Computed values

Within HSE, a substitutional iron impurity at the dysprosium site in C-type dysprosium oxide (8a site, CN = 6 (O), d_avg = 2.28 Å) (remark: this method missed its lab check on levels) is found to have a free-to-bound emission linewidth at 300 K (hole capture in charge state -1) of 0.68 eV. Within DD-RSH-CAM, a substitutional cadmium impurity at the boron site in zinc-blende boron phosphide (remark: not converged with the cell's size; this method missed its lab check on levels) is found to have a free-to-bound emission linewidth at 300 K (electron capture in charge state 0) of 0.27 eV.